First-principles data

r2SCAN meta-GGA predicts that ScCuIn2 intermetallic (I4/mmm) has a magnetic moment of 0.0 μB/atom.